Computed values

Formula, Space group, Method, Remark, Bulk modulus [GPa]
Mg2HgSSe2, P3m1, SevenNet-0 (machine-learned potential), -, 44
Ag3PS4, I-42m, PET-OMAD-S (machine-learned potential), -, 64
Li2LuAlO4 (lithium lutetium aluminum oxide), I-42m, PET-OMAD-S (machine-learned potential), doubtful: it relaxed to a cell whose proportions differ from the given one's by over 8%, 86
RuBiSe (ruthenium bismuth selenide), P2_1/c, PET-OMAD-S (machine-learned potential), -, 113
Pd3Se2 (palladium selenide), R32, DFT (PBEsol), -, 108
Rb2YBiTe4, P2/m, DFT (PBEsol), -, 29
CaIrCuSi2 (calcium iridium copper silicide), I-4m2, MACE-MPA-0 (machine-learned potential), -, 108
ordered Mg0.75Cd0.25At2, I-42m, PET-MAD-S 1.6+D3(BJ) (machine-learned potential), -, 13
Hg3Zn3SeS3Te2, Cm, DFT (PBEsol), -, 56
Li4OI2, I4/mmm, DFT (PBEsol), -, 24
TaW5Nb2, I4/mmm, PET-OMat-S (machine-learned potential), -, 248
TiPt2Ge3 (titanium platinum germanide), Pm, PET-OMat-S (machine-learned potential), -, 101
Zn4AsPN6, Cm, DFT (PBEsol), -, 178
MnNi7, Fm-3m, SevenNet-0 (machine-learned potential), -, 209
ordered MgTe0.75S0.25, P-43m, vdW-DF3-opt2, -, 40
LaAu2GeSi, I4mm, HISS, -, 113